Crystal & Symmetry & Case & Theory & Result \\
\hline
Ta10Ge7 & P-31m & - & r2SCAN+SOC & density of states within about 0.4 eV of the Fermi level 0.428 states/eV per atom \\
famatinite Cu$_3$SbS$_4$ & No. 121 & $\mathrm{Te_{Cu}}$ center (site 1 of 2), 1 in every 12 substituted & DFT (LDA) & density of states within about 0.4 eV of the Fermi level 0.364 states/eV per atom \\
Nb$_3$V$_4$Sn$_2$ & No. 164 & - & DFT (PBEsol) & energy of formation -0.08 eV per atom \\
Sr$_2$Rh$_4$ZnSn$_3$ & No. 115 & $\mathrm{Zn_{Sn}}^{×}$ center (4-fold site), 30-site supercell & DFT (r2SCAN) & density of states within about 0.4 eV of the Fermi level 0.424 states/eV per atom \\
1T-TiSe2 & P-3m1 & Y substituting for Ti, 1 in 9 & r2SCAN+D3(BJ) & lattice constant a 3.603 Å; lattice constant c 6.001 Å; mean distance from the doped site to its 6 nearest neighbours 2.753 Å; change in volume per atom 3.157 % \\
Cs$_2$TlAs & No. 11 & - & N12-SX & calculated widest gap near the Fermi level 0.336 eV; calculated gap between filled and empty levels 0.336 eV \\
Co$_2$PtNi$_6$ & No. 12 & - & DFT (PBEsol) & net moment 0.85 μB per atom \\
V$_2$Se$_3$ & No. 8 & $\mathrm{Ti_{V}}$ center (site 2 of 3), 1 in every 12 substituted & r2SCAN+rVV10 & net spin moment of the cell 23 μB; largest spin moment on one atom 2.323 μB \\